| formula | space group | system | theory | remark | result | experiment |
|---|---|---|---|---|---|---|
| SnGe2SiO8 | Pmmm | (001) biaxial strain, ε = +1.5% | rigid-ion Morse (force field) | - | atomic volume 10.0 Å^3/atom | - |
| orthorhombic MgGeN2 | Pna21 | +0.75% uniaxial strain along [001] | PBEsol | - | atomic volume 11.8 Å^3/atom | - |
| CuPt-ordered InGaP2 | R3m | +1.5% uniaxial deformation along [0001], cell otherwise fixed | PW91 | - | average electron effective mass 0.05 m₀ | InGaP2 (partially ordered, R3m): electron mass 0.08 m_e (film, from linear shift of interface free-electron to acceptor line in GaAs/InGaP2 heterostructure, magneto-photoluminescence) |
| ZrS2 | - | sheet, +2% biaxial strain in its plane | PBE | - | strain-induced change in total energy 7.563 meV atom⁻¹; average in-plane stress (tensile positive) 1.662 N/m | - |
| ruthenium metal | Fm-3m | - | PBE | - | electronic DOS in a window of about ±0.2 eV centered on the Fermi energy 1.114 states/eV per atom; average electron speed at the Fermi level 6.635 10⁵ m/s; Hill shear modulus 186.8 GPa; E_Hill 465.6 GPa; elastic stiffness constant C11 471.1 GPa; elastic stiffness constant C12 223.4 GPa | Ru (P63/mmc): shear modulus 172 GPa, Young's modulus 411.88 GPa |
| half-Heusler HfNiSi | - | +2.25% strain applied along the [001] axis | SCAN | without LO-TO splitting | maximum zone-center phonon frequency (no LO-TO splitting) 312 cm⁻¹ | - |
| ScInN2 | R-3m | -0.75% biaxial strain in the (0001) plane | PBEsol | - | lattice constant a 3.227 Å; unit-cell edge length c 15.63 Å; ρ_calc 6.632 g/cm^3; average nearest-neighbour interatomic distance 2.255 Å; d_min(Sc–first shell) 2.236 Å; longest Sc bond length in the first coordination shell 2.236 Å | - |
| molybdenum disulphide | - | sheet, uniaxial strain εxx = -2%, x ∥ shortest lattice vector | GFN1-xTB (tight binding) | - | lowest zone-center optical phonon frequency (negative if imaginary) 241.4 cm⁻¹ | - |
| HfVO4 | P2_1 | (010) biaxial strain, ε = +1% | PBE | - | electronic DOS in a window of about ±0.4 eV centered on the Fermi energy 0.386 states/eV per atom; spin polarisation near the Fermi level 97.78 %; maximum local spin moment 0.775 μ_B; strain-induced change in total energy 1.246 meV atom⁻¹; average of the two in-plane principal stresses (tension taken as positive) 2.402 GPa | - |
| NbCl2I2 | Immm | - | r2SCAN+D3(BJ) | - | average electron effective mass 1.66 m₀ | - |
| Ag2CuTi | P4/mmm | under an applied pressure of 16 GPa | SevenNet-0 (machine-learned potential) | - | atomic volume 14.2 Å^3/atom | - |
| W2MoS4Se2 | - | sheet, -3% biaxial strain in its plane | r2SCAN | doubtful | E_vac − E_CBM 4.07 eV | - |
| BaMg2P2 | P-3m1 | - | PBEsol | without LO-TO splitting | maximum zone-center phonon frequency (no LO-TO splitting) 302 cm⁻¹ | - |
| NbMoS2Se2 | P-6m2 | - | GFN1-xTB (tight binding) | - | atomic volume 17.8 Å^3/atom | - |
| ZnPbSSe | R3m | - | PBE0 | - | calculated VBM–CBM gap 1.03 eV | - |
| CABB double perovskite | - | - | HSE06@PBE | - | calculated VBM–CBM gap 2.05 eV | band gap 1.95 eV (double perovskite, single crystal, indirect) |
| CuNi3 | Pm-3m | - | SevenNet-0 (machine-learned potential) | - | lowest zone-center optical phonon frequency (negative if imaginary) 176.2 cm⁻¹ | - |
| Mg4SnSiO8 | F-43m | - | r2SCAN | - | ΔHf -2.72 eV/atom | - |
| MgCdS2 | I-42d | - | PBEsol | - | lowest zone-center optical phonon frequency (negative if imaginary) 63.18 cm⁻¹; mean high-frequency relative permittivity 5.009; n∞ (orientational average) 2.238; extraordinary minus ordinary refractive index 0.003 | - |
| HfWO5 | Pmn21 | - | MACE-MPA-0 (machine-learned potential) | - | atomic volume 14.7 Å^3/atom | - |
| Cu2TlSe2O10 | C2/m | (001) biaxial strain, ε = -3% | LDA | - | calculated VBM–CBM gap 0.00 eV | - |
| Al4GaN5 | R3m | - | LDA | - | ΔHf -1.71 eV/atom | - |
| TaNbW2C2N2 | Pmm2 | - | r2SCAN | - | lattice constant a 2.859 Å; lattice constant b 2.936 Å; unit-cell edge length c 10.16 Å; ρ_calc 13.50 g/cm^3; average nearest-neighbour interatomic distance 2.208 Å; d_min(Ta–first shell) 2.192 Å | - |
| Mn2PtPd5 | P4/mmm | on the lattice of Mn2PtNi5 | rSCAN | - | calculated VBM–CBM gap 0.00 eV | - |